DFT results

Calculations on Tl at the Σ7 (321)[-111] symmetric tilt grain boundary in fcc Au (substituting on the most compressed Au site, one solute atom per 0.95 nm²) with r²SCAN (remark: this method missed its lab check) yield a segregation energy from a substitutional site in bulk Au (negative if bound) of -0.05 eV.